Calculated properties

Nb-N bond breaking by aqueous HF etchant on surface-oxidized Nb nitride (surface cluster model NbO(OH)₂-NHNbO(OH)₂), 3 added explicit waters, c(etchant) = 1 mol/L, via initial addition of the new group to the metal; PBE0-D3(BJ)/SMD//B3LYP-D4 (remark: this method missed its lab check; in ωB97M-V/SMD it lies below a neighboring minimum, so is no barrier from that side; the vibrations don't confirm a saddle; includes the metal's uptake of water; the metal may hold too few waters; forms with a further bridge, which can be much lower, were left out); G(TS1) − G(separated reactants) for Nb–F bond formation with H transfer at 25 °C -31.4 kJ mol⁻¹
cleavage of the Ge-H bond in GeH(GeH₃)₂-H (Ge cluster model) by aqueous OH⁻, adduct-free direct pathway, 1 M etchant, 3 added explicit waters; ωB97M-V/C-PCM//B3LYP-D4 (remark: this method missed its lab check; no saddle was found, so a constrained structure stands in for it); Gibbs free energy of the first transition state (Ge-O bond formation and Ge-H bond cleavage) relative to the separated reactants at 25 °C 134.0 kJ mol⁻¹
aqueous cleavage of the Si-H bond of Si(SiH3)(CH3)(OH)-H (a cluster model of silicon with carbon) by HF, 3 additional explicit water molecules, 1 M etchant, associative mechanism; PBE0-D3(BJ)/SMD//B3LYP-D4 (remark: this method missed its lab check; in ωB97M-V/SMD it lies below a neighboring minimum, so is no barrier from that side); ΔG‡(TS1) relative to separated reactants (Si–F formation + 2 H transfers, 25 °C) 68.8 kJ mol⁻¹
Ge-O bond cleavage in GeH₃-OH by HF₂⁻ in aqueous solution, 3 additional explicit water molecules, 1 M etchant, associative mechanism; DLPNO-CCSD(T)/CBS//B3LYP-D4 plus ωB97M-V/SMD solvation (remark: this method missed its lab check; no saddle was found, so a constrained structure stands in for it); G(TS1) − G(separated reactants) for Ge–F bond formation with H transfer at 25 °C 57.8 kJ mol⁻¹; ΔG of TS2 vs. separated reactants (Ge–O cleavage, 25 °C) 32.1 kJ mol⁻¹
hydrolytic cleavage of the boron–nitrogen bond of the SiBN model compound B(OH)₂-NHSiH₃ by H2O in an aqueous medium, associative route in pure H₂O, 3 explicit waters in addition to the reactants; PBE0-D3(BJ)/SMD//B3LYP-D4 (remark: this method missed its lab check; in ωB97M-V/SMD it lies below a neighboring minimum, so is no barrier from that side); G(TS1) − G(separated reactants) for B–O formation at 25 °C 66.0 kJ mol⁻¹
aqueous cleavage of the Si-O bond of C8H24O4Si4 (SMILES C[Si]1(C)O[Si](C)(C)O[Si:1](C)(C)[O:2][Si](C)(C)O1, between its mapped atoms) by acid hydrolysis with H3O⁺, 3 additional explicit water molecules, 1 M etchant, associative mechanism; ωB97M-V/C-PCM//B3LYP-D4 (remark: this method missed its lab check; a structure keeps a stray imaginary mode; probably too high, as the hydronium must stay beside the bond); G(TS1) − G(separated reactants) for Si–O bond formation with H transfer at 25 °C 96.5 kJ mol⁻¹
Si–Ge scission in SiGe by F⁻(aq) with NH₄⁺(aq) (cluster model: SiH₂(GeH₃)-GeH₃), 3 additional explicit water molecules, 1 M preassociated etchant, direct pathway without adduct formation; LC-ωPBE-D3(BJ)/SMD//B3LYP-D4 (remark: this method missed its lab check; no saddle was found, so a constrained structure stands in for it); Gibbs free energy of the first transition state (Si-F bond formation and Si-Ge bond cleavage) relative to the separated reactants at 25 °C 116.8 kJ mol⁻¹; free energy of the second transition state (formation of the Si–O bond) relative to the isolated reactants at 25 °C 98.9 kJ mol⁻¹
cleavage of the Si-N bond in SiF₃-NH₂ (a Si3N4 model cluster) by aqueous F⁻, 3 additional explicit water molecules, 1 M etchant, associative mechanism; r2SCAN-D4/SMD//B3LYP-D4 (remark: this method missed its lab check; no saddle was found, so a constrained structure stands in for it; in ωB97M-V/SMD it lies below a neighboring minimum, so is no barrier from that side); G(TS1) − G(separated reactants) for Si–F formation at 25 °C 23.9 kJ mol⁻¹